Computed values

B2GP-PLYP-D3(BJ)//ωB97X-D3(BJ) gives the gas-phase dissociation MoCpH → MoH + Cp (remark: not checked against measurements; a ground state's spin is unsure) a bond dissociation energy D_0 of 3.34 eV.
PBE0-D3(BJ)//ωB97X-D3(BJ) gives the splitting of a free ZrCl2(OH) molecule into neutral ZrCl(OH) and Cl fragments (remark: not checked against measurements; a ground state's spin is unsure) a bond dissociation energy D_0 of 5.30 eV.
ωB97M-V//ωB97X-D3(BJ) predicts that the gas-phase dissociation Cu(O2CH)2 → Cu(O2CH) + O2CH (remark: not checked against measurements) has a bond dissociation energy D_0 of 3.54 eV.
ωB97M-V//ωB97X-D3(BJ) gives the gas-phase dissociation HfCl4(OMe2) → HfCl3(OMe2) + Cl (remark: not checked against measurements) a bond dissociation energy D_0 of 5.13 eV.